DFT results

* orthorhombic Ti3Co2IrAl6 [Cmmm, orthorhombic]: PET-OMat-S (machine-learned potential) transverse speed of sound in a polycrystal 3.703 km/s, elastic Debye temperature 503.6 K
* tetragonal BaRh2GeAs [I4mm, tetragonal], +3% biaxial strain in the (001) plane: rev-vdW-DF2 lowest optical phonon at the zone centre (negative if imaginary) 79.90 cm⁻¹
* SrIn2S4 [I422]: GGA-PBEsol mean electron effective mass 0.27 electron masses
* tetragonal Pb2AlNbO6 [P4/mmm, tetragonal]: MACE-MPA-0 (machine-learned potential) formation energy -2.2 eV per atom